Computed values

KNa₃OBr₂ (space group No. 71) was studied in MACE-MPA-0 (machine-learned potential), where its maximum zone-centre phonon frequency ω_max of the modelled cell equals 350.7 1/cm.
Er4Co4B3C (space group Fmmm) was studied in MACE-MPA-0 (machine-learned potential), where its maximum zone-centre phonon frequency ω_max of the modelled cell equals 889.0 1/cm.
Within SevenNet-0 (machine-learned potential), TiNb2Mo2Co (space group I4/mmm) is found to have a maximum zone-centre phonon frequency ω_max of the modelled cell of 218.1 1/cm and a Ti₃Mo₂Co–Nb₃Mo₂Co mixing energy (P4/mmm endmembers as reference) of -2.627 meV per atom.
Within r2SCAN+D4, Lu₄SO₇ (space group No. 8) is found to have a maximum zone-centre phonon frequency ω_max of the modelled cell of 845.9 1/cm and a LuO₂–LuS₂ mixing energy (C2/m endmembers as reference) of 211.4 meV per atom.
Sn₇GeS₂Se₄Te₂ (space group No. 107) was studied in PET-OMat-S (machine-learned potential), where its maximum zone-centre phonon frequency ω_max of the modelled cell equals 212.9 1/cm.
Within SevenNet-0 (machine-learned potential), intermetallic Au₇CdInGa₂ (space group No. 5) is found to have a maximum zone-centre phonon frequency ω_max of the modelled cell of 157.2 1/cm.
Cs₆P₂Se₅S (space group No. 8) was studied in SevenNet-0 (machine-learned potential), where its maximum zone-centre phonon frequency ω_max of the modelled cell equals 454.0 1/cm and its Cs₃PS₃–Cs₃PSe₃ mixing energy (R3m endmembers as reference) equals -0.467 meV per atom.
Within PET-OMat-S (machine-learned potential), Co₅RuGe₂Si (space group No. 38) is found to have a maximum zone-centre phonon frequency ω_max of the modelled cell of 427.6 1/cm and a Ru₆Ge₂Si–Co₆Ge₂Si mixing energy (P-62m endmembers as reference) of 13.32 meV per atom.
intermetallic ZrFeNiPd₃ (space group No. 160) was studied in EAM (force field), where its maximum zone-centre phonon frequency ω_max of the modelled cell equals 358.8 1/cm.
copper gold indium antimonide (Cu₂Au₂InSb) (space group No. 44) was studied in PET-MAD-S 1.6 (machine-learned potential), where its maximum zone-centre phonon frequency ω_max of the modelled cell equals 231.8 1/cm.
Within GGA-PBEsol, AgAu3In8 (space group P422) is found to have a maximum zone-centre phonon frequency ω_max of the modelled cell of 160.2 1/cm and an AgIn₂–AuIn₂ mixing energy (I4/mcm endmembers as reference) of -4.206 meV per atom.
Within SevenNet-l3i5 (machine-learned potential), Ba₄Mg₄As₃PO₂ (space group No. 38) is found to have a maximum zone-centre phonon frequency ω_max of the modelled cell of 284.9 1/cm and a Ba₂Mg₂As₂O–Ba₂Mg₂P₂O mixing energy (I4/mmm endmembers as reference) of -3.004 meV per atom.
Within PET-OMAD-S (machine-learned potential), Sr₃Zn₆Ga₃Pb₂Ge (space group No. 42) is found to have a maximum zone-centre phonon frequency ω_max of the modelled cell of 212.1 1/cm and a SrZn₂GaGe–SrZn₂GaPb mixing energy (I4mm endmembers as reference) of 1.963 meV per atom.
Fe9Se2S6 (space group I4/mmm) was studied in SevenNet-l3i5 (machine-learned potential), where its maximum zone-centre phonon frequency ω_max of the modelled cell equals 411.2 1/cm.
Within PET-OMat-S (machine-learned potential), intermetallic Ba₁₂Sr₁₀CaMg (space group No. 12) is found to have a maximum zone-centre phonon frequency ω_max of the modelled cell of 121.8 1/cm.
RbKSrCr2O8 (space group R3m) was studied in PET-OMAD-S (machine-learned potential), where its maximum zone-centre phonon frequency ω_max of the modelled cell equals 954.8 1/cm.
Within GGA-PBEsol, K₂CuBrCl₆ (space group No. 139) is found to have a maximum zone-centre phonon frequency ω_max of the modelled cell of 370.7 1/cm.
strontium zirconium tantalum oxide (Sr₂ZrTaO₆) (space group No. 225) was studied in GGA-PBEsol, where its maximum zone-centre phonon frequency ω_max of the modelled cell equals 821.5 1/cm, its Poisson's ratio from the Hill-averaged bulk and shear moduli equals 0.301, its longitudinal sound velocity vl (polycrystalline) equals 6.588 km/s, its transverse sound velocity vt of the polycrystalline aggregate equals 3.516 km/s and its Debye temperature derived from elastic moduli equals 490.9 K.
Cu₃AgHg₂Sn₂S₄Se₄ (space group No. 1) was studied in PET-OMAD-S (machine-learned potential), where its maximum zone-centre phonon frequency ω_max of the modelled cell equals 317.3 1/cm and its Cu₂HgSnS₂Se₂–Ag₂HgSnS₂Se₂ mixing energy (P1 endmembers as reference) equals 6.838 meV per atom.
Within GGA-PBEsol, GaBN₂ (space group No. 156) is found to have a maximum zone-centre phonon frequency ω_max of the modelled cell of 1050 1/cm.
Within EAM (force field), intermetallic MoWPt₂ (space group No. 12) is found to have a maximum zone-centre phonon frequency ω_max of the modelled cell of 181.3 1/cm and a MoPt–WPt mixing energy (Pmma endmembers as reference) of -2.402 meV per atom.
silver gold tin antimonide (Ag₃AuSn₄Sb₄) (space group No. 215) was studied in optB88-vdW, where its maximum zone-centre phonon frequency ω_max of the modelled cell equals 117.5 1/cm and its AgSnSb–AuSnSb mixing energy (F-43m endmembers as reference) equals 1.328 meV per atom.
Ag2InAsSe4 (space group Aem2) was studied in PET-MAD-S 1.6 (machine-learned potential), where its maximum zone-centre phonon frequency ω_max of the modelled cell equals 253.6 1/cm.
Within PET-OMat-S (machine-learned potential), Pt₁₂SiGe₃ (space group No. 111) is found to have a maximum zone-centre phonon frequency ω_max of the modelled cell of 362.6 1/cm.